Simulation summary

CH3NH(ads) → CH3(ads) + NH(ads) on Ni2Al3(10-11) with Al termination | harmonic transition-state theory on RPBE//rev-vdW-DF2 | decadic logarithm of the forward rate coefficient in s⁻¹ at 200 °C: -9.7 | decadic logarithm of the forward rate coefficient in s⁻¹ at 300 °C: -5.6 | decadic logarithm of the forward rate coefficient in s⁻¹ at 400 °C: -2.6 | lg(k_rev/s⁻¹) at 300 °C, site-normalised, unit coverages: -13.1
the reaction HfCpCl* → Hf(Cp)* + Cl* on Si-terminated HfSi(210) (axes b < c < a) | harmonic transition-state theory on r2SCAN+rVV10//rev-vdW-DF2 (remark: the same calculation in rev-vdW-DF2 missed its lab check on barriers) | decadic logarithm of the forward rate coefficient in s⁻¹ at 200 °C: -1.5 | decadic logarithm of the forward rate coefficient in s⁻¹ at 300 °C: 1.1 | decadic logarithm of the forward rate coefficient in s⁻¹ at 400 °C: 2.9
reaction H2* + Cl* → HCl* + H* on Al-terminated D023-ZrAl3(110) | harmonic transition-state theory on optB88-vdW//rev-vdW-DF2 (remark: the same calculation in rev-vdW-DF2 missed its lab check on barriers; DFT didn't follow the whole path) | 200 °C forward rate constant per site at unit coverages, log10(k/s⁻¹): -6.0 | 300 °C forward rate constant per site at unit coverages, log10(k/s⁻¹): -3.3 | 400 °C forward rate constant per site at unit coverages, log10(k/s⁻¹): -1.4 | lg(k_rev/s⁻¹) at 300 °C, site-normalised, unit coverages: 10.5
the reaction Cu(dmap)2* → Cu(CH3N(CH3)CH2C(CH3)O)(dmap)* + H* on Al-terminated θ-CuAl2(001) precovered with 2.7 C2H5 per nm², 1.83 nm² cell, dmap: 1-dimethylamino-2-propoxide | harmonic transition-state theory on RPBE//rev-vdW-DF2 (remark: the surface itself rearranges; an adsorbed state may be short-lived; may be too fast, as any rise to the separated fragments isn't counted; further bonds break past the saddle) | decadic logarithm of the forward rate coefficient in s⁻¹ at 200 °C: -0.1 | decadic logarithm of the forward rate coefficient in s⁻¹ at 300 °C: 2.3 | decadic logarithm of the forward rate coefficient in s⁻¹ at 400 °C: 4.0
surface reaction MoO2F2(ads) + Si(ads) → MoO2F(ads) + SiF(ads) on Mo(110) bearing 10.7 preadsorbed Si per nm², in-plane cell area 1.12 nm² | harmonic transition-state theory on r2SCAN+rVV10//rev-vdW-DF2 (remark: the same calculation in rev-vdW-DF2 missed its lab check on clean surfaces' barriers; the surface itself rearranges; an adsorbed state may be short-lived; may be too fast, as any rise to the separated fragments isn't counted) | 200 °C forward rate constant per site at unit coverages, log10(k/s⁻¹): 7.8 | 300 °C forward rate constant per site at unit coverages, log10(k/s⁻¹): 8.6 | 400 °C forward rate constant per site at unit coverages, log10(k/s⁻¹): 9.2
the reaction CCHCHCHCCHCHC* → CCHCHCCCHCHC* + H* on Pt(111) | harmonic transition-state theory on rev-vdW-DF2 (remark: this method missed its lab check on barriers) | decadic logarithm of the forward rate coefficient in s⁻¹ at 200 °C: 7.1 | decadic logarithm of the forward rate coefficient in s⁻¹ at 300 °C: 8.2 | decadic logarithm of the forward rate coefficient in s⁻¹ at 400 °C: 9.0 | lg(k_rev/s⁻¹) at 300 °C, site-normalised, unit coverages: 6.8
the reaction HCOOH* → COOH* + H* on Rh(211) precovered with 1.7 (Cp) per nm², 1.78 nm² cell | harmonic transition-state theory on optB88-vdW//rev-vdW-DF2 (remark: the same calculation in rev-vdW-DF2 missed its lab check on clean surfaces' barriers; the barrier may be too high, as the path starts above the reactants' lowest state; the layer rearranges into a higher form than its reference, and a lower one may exist; the search may have missed a lower arrangement of the layer; the saddle is mainly another motion than the bond's breaking) | decadic logarithm of the forward rate coefficient in s⁻¹ at 200 °C: 7.0 | decadic logarithm of the forward rate coefficient in s⁻¹ at 300 °C: 7.9 | decadic logarithm of the forward rate coefficient in s⁻¹ at 400 °C: 8.6 | lg(k_rev/s⁻¹) at 300 °C, site-normalised, unit coverages: 1.5
the reaction Ni(tmeda)Cl2* → NiCl2* + tmeda* on Ni/Si-terminated NiSi(010) (axes b < a < c), tmeda: tetramethylethylenediamine | harmonic transition-state theory on optB88-vdW//rev-vdW-DF2 (remark: the same calculation in rev-vdW-DF2 missed its lab check on barriers; the surface itself rearranges; it probably has a faster way to split; further bonds break past the saddle) | decadic logarithm of the forward rate coefficient in s⁻¹ at 200 °C: 4.0 | decadic logarithm of the forward rate coefficient in s⁻¹ at 300 °C: 5.9 | decadic logarithm of the forward rate coefficient in s⁻¹ at 400 °C: 7.2 | lg(k_rev/s⁻¹) at 300 °C, site-normalised, unit coverages: 4.6 | log10 of the fraction of gas-phase collisions with the surface that lead to reaction at 300 °C: 0.0